First-principles data

We ran HSE06-D3//r²SCAN+rVV10 on clean Si₀.₅Ge₀.₅(100)-p(2×2) with buckled dimers and adsorbed O₃ (molecular adsorbate, areal density 0.82 nm⁻²) (remark: the same calculation in r2SCAN+rVV10 missed its lab check; one random arrangement of the alloy; at best metastable, as a reacted form is lower in r2SCAN+rVV10) and found that its E_slab+ads − E_slab − E_ads,free is -4.36 eV.
When BCl₃ on Si(111) whose top Si atoms each carry one H (molecular adsorbate, areal density 0.87 nm⁻²) is calculated with RPA+rSE@PBEsol//r²SCAN+rVV10 (remark: not checked against measurements), the E_slab+ads − E_slab − E_ads,free is -0.25 eV.
We ran RPBE on atomic O adsorbed on bare TiN(111), ending in Ti (coverage 1.08 per nm²) (remark: the same calculation in r2SCAN+rVV10 missed its lab check; the slab's magnetism is unchecked) and found that its E_slab+ads − E_slab − E_ads,free is -8.01 eV and its adsorption energy E_ads, with ½ E(O₂) as the adsorbate reference is -5.11 eV.
We ran HSE06-D3//r²SCAN+rVV10 on Al(tBu)3 adsorbed on hydroxylated α-Al2O3(0001), with 15.3 bridging OH per nm² (molecular adsorbate, areal density 0.73 nm⁻²) (remark: not checked against measurements; a bond of the surface opens) and found that its E_slab+ads − E_slab − E_ads,free is -1.04 eV.
We ran RPBE-D3//r²SCAN+rVV10 on tBuCOOH adsorbed on β-Si3N4(0001) with 6.0 F and 6.0 NH per nm² (molecular adsorbate, areal density 0.67 nm⁻²) (remark: not checked against measurements) and found that its E_slab+ads − E_slab − E_ads,free is -0.69 eV.
We ran rev-vdW-DF2//r²SCAN+rVV10 on AlMe2Cl adsorbed on α-cristobalite SiO2(101) with 4.9 F per nm² (molecular adsorbate, areal density 0.61 nm⁻²) (remark: not checked against measurements; counts from the monomer, though the vapour can be largely dimers) and found that its E_slab+ads − E_slab − E_ads,free is -0.49 eV.
When atomic H adsorbed on a-HfO₂ with 6.7 OH nm⁻² (coverage of 0.84 nm⁻²) is calculated with rev-vdW-DF2//r²SCAN+rVV10 (remark: not checked against measurements; one small patch, and a learned potential made the glass), the E_slab+ads − E_slab − E_ads,free is -0.75 eV and the adsorption energy E_ads, with ½ E(H₂) as the adsorbate reference is 1.68 eV.
We ran rev-vdW-DF2 on O₃ adsorbed on the Ru(0001) surface with 2.5 preadsorbed acetylacetonate ligands per nm² (1.59 nm² cell, acac: acetylacetonate) (remark: this method missed its lab check on clean surfaces; includes a transfer of charge that depends on the cell, and is probably overstated; an adsorbed state may be short-lived; only a state on top of the layer, and a chemisorbed one may have been missed; it may split as it lands) and found that its chemisorption or physisorption energy (negative if bound) is -1.18 eV.